Simulation summary

DD-PBE0 on HSE06 geometries predicts that the Mg(In)–F(O) center in bixbyite In₂O₃ (Ia3̄) (charge +1, spin 1/2, on the In site with 6 O at a mean 2.18 Å, about C1 symmetry, nucleus: In with 5 O at 2.08 to 2.19 Å, 2.57 Å from the atom with the most spin) (remark: the isotropic part lacks core polarization) has a ¹¹⁵In isotropic hyperfine constant of -220 MHz and an anisotropic ¹¹⁵In hyperfine interaction constant b (A∥ = a + 2b) of 1.20 MHz.